First-principles data

We ran AFQMC on cohesion (against r2SCAN) on P₁₀Si₇Sr [P1] and found that its AFQMC correction to the cohesive energy is 0.12 eV atom⁻¹.
We ran AFQMC on cohesion (against r2SCAN+rVV10) on RbKS [Pnma] and found that its AFQMC correction to the cohesive energy is -0.09 eV atom⁻¹.
We ran AFQMC on cohesion (against r2SCAN) on BaCd2Cl6 [P-31m] and found that its AFQMC correction to the cohesive energy is 0.02 eV atom⁻¹.
We ran AFQMC on cohesion (against r2SCAN) on Ag₂CaGeSe₄ [P-42m] and found that its AFQMC correction to the cohesive energy is 0.01 eV atom⁻¹.